Simulation summary

DFT-r2SCAN gives MAX-phase CGeV2 a resistivity at 300 K of a square wire 8 nm wide in r2SCAN of 43.0 μΩ cm.

DFT-r2SCAN predicts that AlLaSn2 (Cmcm) has a resistivity at 300 K of a square wire 8 nm wide in r2SCAN of 26.6 μΩ cm.

DFT-r2SCAN predicts that B31 NiSi has a resistivity at 300 K of a square wire 8 nm wide in r2SCAN of 17.0 μΩ cm.

DFT-r2SCAN gives H2Na2Pt (Immm) a resistivity at 300 K of a square wire 8 nm wide in r2SCAN of 9.0 μΩ cm.